Calculated properties

lead niobate in C2/m, #12 was studied in PBEsol, where its polycrystalline transverse sound velocity equals 2.677 km/s and its θD from elastic constants equals 363.7 K. Within PBEsol, W₃Nb₂MoRu₃Ni₃ in P1̄, #2 is found to have a polycrystalline transverse sound velocity of 2.975 km/s and a θD from elastic constants of 411.9 K. Within PET-MAD-S 1.6+D3(BJ) (machine-learned potential), Fr₆O₂IBr in P6̄m2, #187 is found to have a polycrystalline transverse sound velocity of 0.751 km/s and a θD from elastic constants of 72.49 K. Ge₇C in Amm2, #38 was studied in HSE06, where its polycrystalline transverse sound velocity equals 3.306 km/s and its θD from elastic constants equals 400.9 K. SrAl₂Te₂Se₂ in Pnc2, #30 was studied in MACE-MPA-0+D3(BJ) (machine-learned potential), where its polycrystalline transverse sound velocity equals 2.041 km/s and its θD from elastic constants equals 218.5 K. Within PET-OMAD-S (machine-learned potential), Ca4Au4As3P in Fmm2 is found to have a polycrystalline transverse sound velocity of 1.979 km/s and a θD from elastic constants of 236.1 K. Within PBEsol, MgZn₄Se₄Te in Imm2, #44 is found to have a polycrystalline transverse sound velocity of 2.137 km/s and a θD from elastic constants of 246.5 K. Within HISS, HgZn₂SeTe₂ in Imm2, #44 is found to have a polycrystalline transverse sound velocity of 1.908 km/s and a θD from elastic constants of 208.0 K. Within HSE12s, CsRb₄I₂Cl₃ in Immm, #71 is found to have a polycrystalline transverse sound velocity of 1.360 km/s and a θD from elastic constants of 128.0 K. Within PBEsol, barium orthothiosilicate in Ama2, #40 is found to have a polycrystalline transverse sound velocity of 2.017 km/s and a θD from elastic constants of 222.7 K. MoRu₃Co₂ in P6̄m2, #187 was studied in PBEsol, where its polycrystalline transverse sound velocity equals 3.559 km/s and its θD from elastic constants equals 505.8 K. Within PBEsol, K₄NaLi₃S₂Se₂ in Fmm2, #42 is found to have a polycrystalline transverse sound velocity of 2.507 km/s and a θD from elastic constants of 289.2 K. Within BEEF-vdW, ZrWCoSi2 in I-4m2 is found to have a polycrystalline transverse sound velocity of 2.568 km/s and a θD from elastic constants of 346.3 K. CsK₃H₄O₄ in P1, #1 was studied in PBEsol, where its polycrystalline transverse sound velocity equals 1.950 km/s and its θD from elastic constants equals 266.1 K. Within PET-OMat-S (machine-learned potential), W₈NbMo in P1̄, #2 is found to have a polycrystalline transverse sound velocity of 2.700 km/s and a θD from elastic constants of 354.4 K. K₆F₄BrCl in C2/m, #12 was studied in SevenNet-l3i5 (machine-learned potential), where its polycrystalline transverse sound velocity equals 2.140 km/s and its θD from elastic constants equals 239.7 K.